reaction 3 Ir(Me-amd)(CO)2(g) + 5 SiH3N(CH3)2(g) → Ir3Si5(s) + 3 CH3CHNCH3(g) + 5 CH3NCH2(g) + 3 HCN(g) + 6 CO(g) + 23/2 H2(g), Me-amd: N,N'-dimethylacetamidinate by ωB97M-V with measured sublimation enthalpies and rev-vdW-DF2's formation energy of the solid (remark: this method missed its lab check) -> ΔH$_r$ at 298 K 7.47 eV
an O vacancy near the interface of amorphous Al2O3 on amorphous InGa3Zn2O8, 0.4 Å into the amorphous Al2O3 from interface 2 by HISS (remark: one site in one model; one charge is only metastable; includes a wider rearrangement of the stack; a lower structure may be missing; the same calculation in HSE06 missed its lab check) -> thermodynamic charge-state transition energy (+2/+1) measured from the valence band top of amorphous InGa$_3$Zn$_2$O$_8$ 5.54 eV
elementary step SiHBr$_3$* + * → SiBr$_3$* + H* on Mo(321) by RPBE//rev-vdW-DF2 (remark: it probably has a faster way to split; only an estimate, as no saddle converged; a reactant or product has no intact minimum) -> apparent activation energy relative to the gas-phase reactant -0.01 eV
gas-phase dissociation SiF(OEt) → SiF + OEt by PBE0-D3(BJ)//ωB97X-D3(BJ) (remark: not checked against measurements; a structure keeps a stray imaginary mode) -> energy required to break the bond at T = 0 K 4.71 eV
silicon (Si), substitutional calcium dopant, +1 charge state, spin 1/2, Ca relaxed off-center by r2SCAN (remark: rough, as its spin state depends on the k-points; rough, as an atom is too loosely held to be harmonic; its structure depends on the supercell's size) -> smallest eigenvalue of the on-site force-constant matrix of Ca 2.0 eV/Å², on-site force constant of Ca along the intermediate principal axis 4.0 eV/Å², maximum principal value of the onsite force-constant tensor Φ$_{ii}$ of the calcium atom 8.3 eV/Å²
trigonal silica (SiO$_2$) [P3$_1$21], α-quartz structure, uniaxial tension along [2$\bar{1}$$\bar{1}$0], all other stress components relaxed by r2SCAN (remark: past the peak, where the crystal may have given way; past the first instability in r2SCAN) -> E$_{strain}$ at tensile strain ε = 36.9% 608.1 meV atom⁻¹
TaH2Cp2 adsorbed on Si-terminated TaSi2(10-12) by optB88-vdW//rev-vdW-DF2 (remark: the same calculation in rev-vdW-DF2 missed its lab check) -> formation energy w.r.t. Ta(s) + CH$_4$(g) + H$_2$(g) 8.87 eV
rhombohedral indium gallium zinc oxide (ZnInGaO$_4$) [R3m], rhenium atom occupying a zinc lattice site, chemical potentials referenced to the elemental phases by rev-vdW-DF2 with HSE06 band edges (remark: an unsure finite-size correction; not checked against measurements) -> defect formation enthalpy with the Fermi energy at midgap 0.13 eV, defect charge state q (E$_F$ at midgap) 3 e
bare NiAl (110) substrate, surface Ni atom (bonded to 6 Al and 4 Ni, and to Ti of the adsorbate; 0.1 Å below the adsorbate-free surface's top heavy atom) beside intact adsorbed TiI4, coverage = 1.08/nm2 by r2SCAN on r2SCAN+rVV10 geometries (remark: at best metastable, as a reacted form is lower) -> Bader charge on Ni in the ground state -2.08 e, QTAIM charge of Ni in the presence of the core hole, including the hole's charge -1.36 e
an α-In2Se3-type monolayer of Ga2S3, at +1% biaxial strain, relaxed from a polar start, fourfold metal below and sixfold above by LDA (remark: not checked against measurements) -> in-plane lattice parameter a 3.590 Å, thickness measured from the bottom atomic plane to the top atomic plane 5.84 Å, height of the middle anion above the metals' mean 0.339 Å, out-of-plane polarization P_2D (positive upward) -13.21 pC/m, electrostatic potential offset of the upper vacuum from the lower vacuum -1.492 V, mean in-plane 2D stress (positive if tensile) 1.50 N/m
amorphous In-Ga-Zn oxide (In:Ga:Zn = 5:1:3), O atom (bonded to 2 In and 2 Zn; 3.95 Å from the defect) at interstitial H (charge -1; as a hydroxyl; nearest metals Zn at 2.4 Å, Ga at 2.5 Å, In at 2.6 Å, In at 2.7 Å and In at 2.8 Å) by r2SCAN (remark: not checked against measurements; a learned potential made the glass; metals trap two of the electrons, and in HSE06 such forms are almost never as stable as charge +1; without the cell's charged background, about 0.2 eV higher per unit of positive charge; with the core hole its sign may differ) -> O 1s XPS binding energy shift (initial-state approximation) referenced to the mean of all O sites in the defect-free film 0.10 eV, initial-state O 1s core-level shift (CLS) from the same atom's binding energy in the pristine structure 0.03 eV
the gas-phase dissociation PF2 → PF + F by PBE0-D3(BJ)//ωB97X-D3(BJ) (remark: not checked against measurements) -> energy required to break the bond at T = 0 K 5.03 eV